Formula & System & Functional & Remark & Calculated band gap E$_g$ at Γ of the pristine host (no molecule present) [eV] & Calculated supercell band gap at Γ with the unreacted molecule nearby [eV] \\
\hline
SiBCN (amorphous, 8 at% H, model formula Si$_{28}$B$_{24}$N$_{54}$C$_8$H$_{10}$) & reaction B-N + NH3 → B-NH2 + H-N of one molecule with one B-N bond, at one 1.46 Å bond picked for a low transition state, with the attacked B bonded to 1 N and 2 C, and the leaving N to 1 B and 2 Si at angles of 98° and 130° to the bond & r2SCAN+rVV10 & the glass is a bond-switching model; this glass's gap and easiest reactions may be those of defects & 2.25 & 2.16 \\